Computed values

compound  symmetry  system  functional  remark  result
double perovskite strontium copper tellurate  -  -  DFT-LDA  doubtful: it includes the strain energy of another functional's geometry  heat of formation -2.19 eV per atom
InGaAl2P4  P-4m2  -  r2SCAN meta-GGA  -  Debye temperature from elastic wave velocities 440.2 K
tetragonal Ruddlesden-Popper Sr3Hf2O7  I4/mmm  at 7.5 GPa  PET-MAD-S 1.6 (machine-learned potential)  -  average volume per atom 14.0 A^3/atom
SnTiSr2O6  Fm-3m, No. 225  uniaxially strained by +2% along [110]  GGA-PBEsol  -  ρ 5.720 g/cm^3; mean NN distance 2.126 angstrom; minimum first-shell distance around O 1.935 angstrom; longest O bond length in the first coordination shell 2.047 angstrom; strain averaged over the two transverse directions -0.499 %